Calculated properties

- AlNbAs₂Br₂, freestanding sheet: DFT-PBEsol lattice parameter a 3.574 Å, lattice constant b 6.271 Å, average nearest-neighbor distance 2.522 Å, thickness d from the bottommost to the topmost atom 3.334 Å, smallest first-neighbour distance of bromine 2.614 Å, first-shell Br bond distance (max.) 2.796 Å